formula  case  method  remark  activation barrier from the adsorbed reactant [eV]  energy of the transition state relative to the gas-phase reactant [eV]
reaction MoH2Cp2* → MoH2(cyclo[CCHCHCHCH])(Cp)* + H* on Mo(110) precovered with 1.7 (Cp) per nm²  slab cell with a surface area of 1.75 nm²  r2SCAN+rVV10//rev-vdW-DF2  the same calculation in rev-vdW-DF2 missed its lab check on clean surfaces' barriers  1.00  -3.61